Simulation summary

| Crystal | Symmetry | System | Method | Remark | ΔE_f [eV] |
|---|---|---|---|---|---|
| In6NAs5 | P3m1 | neutral As-on-In antisite (site 6 of 6), 36-atom cell, from the pure elements | SOGGA | - | 1.3 |
| MnCoCa₃O₆ | R-3c, no. 167 | neutral cobalt vacancy (V_Co), 44-atom cell, from the pure elements | LDA | doubtful: it includes the strain energy of another functional's geometry | 0.9 |
| ordered Hg₀.₅Zn₀.₅S | Pm, no. 6 | neutral sulfur vacancy (V_S) (site 6 of 6), 24-atom cell, from the pure elements | GGA-PBEsol | - | 1.9 |
| Zn₄Y₃Sr | P4/mmm, no. 123 | neutral antisite strontium on the yttrium sublattice (Sr_Y) (site 1 of 3), 32-atom cell, from the pure elements | r²SCAN | - | 0.6 |